Calculated properties

1. hexagonal TaNbCAs (#187): GGA-PBEsol density of electronic states g(E) within roughly 0.4 eV on either side of the Fermi level 0.342 states/eV per atom
2. In6GaPAs6 (Imm2): OFR2 computed ε(lowest unoccupied) − ε(highest occupied) 0.000 eV
3. rhombohedral Hf<sub>2</sub>Cr<sub>3</sub>Al (#166), substitutional zinc impurity at the aluminum site, site fraction 1/4: r²SCAN+SOC substitution energy E<sub>sub</sub> 0.69 eV
4. tetragonal PtAg<sub>8</sub>(001) surface (#139), 6.0 Å thick film: r²SCAN+SOC electron work function 4.38 eV
5. orthorhombic Y<sub>3</sub>WO<sub>7</sub> (#20): HSE density of electronic states g(E) within roughly 0.4 eV on either side of the Fermi level 0.167 states/eV per atom
6. Pd5Cu4 (I4/mmm): WC (remark: doubtful: it includes the strain energy of another functional's geometry) ΔE<sub>f</sub> -0.06 eV atom⁻¹
7. trigonal Y<sub>2</sub>Rh<sub>3</sub>PdIn<sub>2</sub> (#156), neutral yttrium on the indium site (next to 6 Rh), 32-atom cell, μ<sub>i</sub> = μ<sub>i</sub>(pure element): PET-MAD-S 1.6 (machine-learned potential) ΔE<sub>f</sub> -0.44 eV
8. monoclinic gadolinium tantalate (#13): HSE (remark: doubtful: the k-points may have missed a band edge, or a crossing of bands) computed band gap 5.68 eV